First-principles data

Q: What does ωB97M-V//ωB97X-D3(BJ) give for gaseous Sb(SiH3)⁺ (cation of: (silyl)antimony)?
A: The 2S+1 (ground state) is 2.

Task: estimate the ωB97M-V//ωB97X-D3(BJ) result for gaseous Mo((CH3)3CNH)Cl4.
Answer: multiplicity of the electronic ground state 2

Q: What does ωB97M-V//ωB97X-D3(BJ) give for gaseous BH2(PH3)⁻ (rearranged, anion of: dihydrido(phosphine)boron)?
A: The 2S+1 (ground state) is 1.

Q: What does ωB97M-V//ωB97X-D3(BJ) give for gaseous IrMe3 (name: trimethyliridium)?
A: The 2S+1 (ground state) is 1.

Q: What does ωB97M-V//ωB97X-D3(BJ) give for gaseous RhH2Cl (name: chlorodihydridorhodium) (remark: a species has a lower, rearranged form)?
A: The 2S+1 (ground state) is 1.

Q: What does ωB97M-V//PBE0-D3(BJ) give for gaseous CoCl2(tmeda) (tmeda: tetramethylethylenediamine)?
A: The ground-state 2S+1 is 4.

Q: What does ωB97M-V//PBE0-D3(BJ) give for gaseous HfF3?
A: The ground-state 2S+1 is 2.

Q: What does ωB97M-V//ωB97X-D3(BJ) give for gaseous Cu(acac)I (acac: acetylacetonate)?
A: The multiplicity of the electronic ground state is 2.